Simulation summary

formula  case  method  remark  result
decomposition of surface-bound CH2CHCHC to surface-bound CHCHCHC and hydrogen adatom on W(110)  -  rev-vdW-DF2  this method missed its lab check  activation energy (E_a) relative to the adsorbed reactant state 0.25 eV
gaseous TaO(OMe)3  name: trimethoxooxotantalum  ωB97M-V without VV10//ωB97X-D3(BJ)  not checked against measurements  static electronic polarizability (α_xx + α_yy + α_zz)/3 14.0 Å³